First-principles data

We ran TM on monoclinic Be3Mg2CdSe6 [C2] and found that its electron band mass is 0.23 m_0. When monoclinic Hf2ZrTi3N6 [C2/m] (under uniaxial strain of -0.8% in the [100] direction) is calculated with DFT-PBEsol, the lowest optical phonon frequency at Γ (imaginary shown as negative) is 105.2 1/cm.